Computed values

formula & symmetry & case & experiment & method & remark & result \\
\hline
CuMnVF6 & P42nm & - & - & MACE-MPA-0 (machine-learned potential) & - & C11 93.29 GPa; C12 68.85 GPa; C13 73.82 GPa; C33 130.6 GPa; C44 -17.10 GPa \\
Ba2ZrTiO6 & Fm-3m & +1.6% biaxial strain in the (110) plane, other dimensions held & - & GGA-PBEsol & doubtful & lowest q = 0 optical phonon frequency ν_opt (minus sign if imaginary) -45.14 cm^-1 \\
NbTaO₅ & Pm, no. 6 & -1.5% uniaxial strain along [001] & - & CHGNet 0.3.0+D3(BJ) (machine-learned potential) & doubtful & strain energy 1.152 meV atom⁻¹; σ (uniaxial, tension positive) -1.710 GPa \\
ZnSiO₃ & C2/m, no. 12 & +2% uniaxial strain along [010] & unstrained ZnSiO3 (amorphous): density 3.86 g/cm³ (glass) & GGA-PBE & - & lattice constant a 12.18 angstrom; cell length b 2.908 angstrom; unit-cell edge length c 5.828 angstrom; volumetric mass density 4.734 g/cc; average nearest-neighbour interatomic distance 1.773 angstrom; minimum first-shell coordination distance d_min of Si 1.664 angstrom \\